{"formula": "cubic diamond (carbon)", "case": "substitutional fluorine dopant (F_C), charge -2, spin 1/2, about Cs symmetry, nucleus: C with 4 C at 1.53 to 1.55 Å, 2.33 Å from the atom with the most spin, mean of 2 alike", "xc": "PBEsol on HSE06 geometries", "¹³C Fermi contact term a [MHz]": 24.9, "dipolar ¹³C hyperfine coupling constant T (A∥ = a_iso + 2T) [MHz]": 2.34, "atomic spin population (Voronoi partitioning) [electrons]": 0.021}
{"formula": "4H-silicon carbide", "case": "vacancy-carbon pair (v_Si–C_Si), 4H polytype, charge -3, spin 1/2, on the hexagonal site of Si and the quasi-cubic site of Si, about Cs symmetry, nucleus: C with 4 Si at 1.87 to 1.91 Å, 2.91 Å from the atom with the most spin, mean of 2 alike", "xc": "DD-PBE0 on HSE06 geometries", "¹³C Fermi contact term a [MHz]": 21.8, "dipolar ¹³C hyperfine coupling constant T (A∥ = a_iso + 2T) [MHz]": 3.47, "atomic spin population (Voronoi partitioning) [electrons]": 0.033}